Q: What does DFT (r2SCAN) give for Ti₄VGe₃ (I4/mcm, #140)?
A: The unit-cell parameter a is 9.914 Å, the lattice constant c is 5.008 Å, the density is 6.211 g/cm3, the mean nearest-neighbor separation is 2.582 Å and the mean interatomic distance between vanadium and its 6 nearest neighbouring atoms is 2.530 Å.

Task: estimate the r2SCAN+SOC result for the (110) surface of La₂AuGe (P4/mmm, #123) (7.7 Å film).
Answer: vacuum work function 3.41 eV

Q: What does vdW-DF-cx give for the (110) surface of La₅RuSe₄ (I4/m, #87) (13.4 Å film)?
A: The vacuum work function is 2.89 eV.

Q: What does DFT (r2SCAN) give for Si₂CN₄ (Pc, #7)?
A: The unit-cell parameter a is 7.373 Å, the b is 5.468 Å and the lattice constant c is 4.850 Å.

Task: estimate the PET-MAD-S 1.6 (machine-learned potential) result for Hf8InGaAl2N4 (Imm2).
Answer: volume 15.9 A^3/atom

Q: What does DFT (PBEsol) give for HfOsAs (P-62m)?
A: The DOS within ~0.2 eV of EF is 0.561 states/eV per atom.

Task: estimate the vdW-DF3-opt2 result for the (110) surface of V₂Rh₃ (Immm, #71) (8.6 Å film) (remark: doubtful: it includes the strain energy of another functional's geometry).
Answer: E_surf 2.48 J/m^2

Task: estimate the hybrid DFT (HSE06) result for the (010) surface of Au₂GeBi₂ (P1̄, #2) (18.0 Å film).
Answer: DOS within ~0.2 eV of EF 0.351 states/eV per atom

Task: estimate the WC result for the (100) surface of Pd₂NiF₈ (C2/m, #12) (4.5 Å film) (remark: not the ground state).
Answer: DOS within ~0.2 eV of EF 0.892 states/eV per atom, spin polarization around the Fermi energy -41.54 % and maximum local spin moment 0.971 Bohr magnetons

Task: estimate the r2SCAN+D3(BJ)-ATM result for the (112̄0) surface of VTlF₂ (R3̄m, #166) (6.5 Å film).
Answer: net magnetic moment μ 0.76 μB per atom

Q: What does DFT (r2SCAN) give for the neutral point defect V_Mn in CrMn₂C (Cmcm, #63) (24-atom cell)?
A: The mean outward displacement of first-shell atoms from the defect site is -0.065 Å and the maximum atomic displacement in the host lattice is 0.121 Å.

Task: estimate the DFT (r2SCAN) result for the (100) surface of Ga2AsSb (Pmn21) (10.4 Å film).
Answer: theoretical band gap Eg 0.94 eV
In experiments on bulk GaAs0.5Sb0.5 (alloy, F-43m), the band gap is 0.81 eV.

Q: What does r2SCAN+D3(BJ) give for the point defect As_S (site 3 of 4) in Hf₃NbS₈ (P3̄m1, #164) (1 in 24)?
A: The unit-cell parameter a is 3.567 Å, the lattice constant c is 23.46 Å, the average nearest-neighbor distance at the 3-coordinate dopant site is 2.649 Å and the relative change in volume per atom is -0.219 %.

Q: What does hybrid DFT (HSE06) give for a (110)-oriented film of FrTlCl₃ (about 8 Å thick)?
A: The theoretical band gap Eg is 2.80 eV.

Q: What does SevenNet-l3i5 (machine-learned potential) give for the point defect Ir_Y in AlB2-type YB₂ (1 in 8)?
A: The substitution energy E_sub is 1.40 eV.

Task: estimate the OFR2 result for the neutral point defect V_Ta in Mg₃TaIr₄ (P4/mmm, #123) (32-atom cell, from the pure elements) (remark: doubtful: it includes the strain energy of another functional's geometry).
Answer: energy of formation 5.77 eV